Zn3MgSe4 (No. 6)
functional: BLYP+U+D4
energy relative to the Cm order with 42% unlike pairs: -0.430 meV/atom

Si3GeC4 (No. 8), Cm ordering, 33% unlike pairs
functional: r2SCAN+SOC
remark: doubtful: it includes the strain energy of another functional's geometry
energy relative to the Cm order with 42% unlike pairs: -0.834 meV/atom